Formula, Space group, Case, Method, Remark, Result
CuO, P42/mmc, -, DFT-PBEsol, -, density of electronic states g(E) within roughly 0.2 eV on either side of the Fermi level 0.557 states/eV per atom; mean Fermi speed 2.974 10⁵ m/s
HfW₂MoSi₄, Pm, -, DFT-PBEsol, -, electrical resistivity at 300 K 75.8 μΩ cm
HfWGeSi₃, P4mm, -, DFT-PBEsol, -, lowest ω_opt(Γ) (< 0 if imaginary) 127.0 1/cm; basal-plane ρe-ph at 300 K 16.40 μΩ cm; phonon resistivity ρph parallel to c at T = 300 K 32.08 μΩ cm; electron-phonon coupling parameter 0.425; electron mean free path λ (300 K) 10.78 nm
MgHfSe₃, R3̄, -, DFT-r2SCAN, -, lowest ω_opt(Γ) (< 0 if imaginary) 62.61 1/cm; mean high-frequency relative permittivity 8.035; directionally averaged long-wavelength refractive index 2.834; birefringence (ne − no) -0.134
Sr2SiO4, Fddd, -, DFT-HSE06, -, calculated energy gap 5.67 eV
InGa₂Zn, R3̄m, -, DFT-HSE06, -, cell volume per atom 20.1 Å³/atom
Zr2TiSn, P4/mmm, -, DFT (LDA), doubtful: the cell and its end members may not have kept one structure, mixing enthalpy with respect to Pm3̄m Ti₃Sn and Pm3̄m Zr₃Sn 14.24 meV per atom
TiNb₃C₂P₂, P3m1, -, MACE-MPA-0 (machine-learned potential), -, modulus of rigidity (Hill average) 129.9 GPa; polycrystalline Young's modulus (Hill) 328.1 GPa; single-crystal elastic constant C11 372.4 GPa; single-crystal elastic constant C12 128.1 GPa; single-crystal elastic constant C13 176.3 GPa; single-crystal elastic constant C33 377.4 GPa
GeSi₅, Imm2, pressure: 4 GPa, DFT-r2SCAN, -, lowest ω_opt(Γ) (< 0 if imaginary) 119.5 1/cm; average κL at 300 K 69.49 W/(m K); average lattice thermal conductivity of the isotopically pure crystal at 300 K 76.69 W/(m K)
BeMn₂O₃, Imm2, -, PET-OMat-S (machine-learned potential), not the ground state, lowest ω_opt(Γ) (< 0 if imaginary) 121.4 1/cm
KInW₂O₈ (potassium indium tungstate), P3̄m1, -, PET-OMat-S (machine-learned potential), -, bulk modulus K 30 GPa
Al₆P₅As, P4̄m2, +1.6% uniaxial strain parallel to [001], DFT-HSE06, -, calculated smallest direct gap 2.256 eV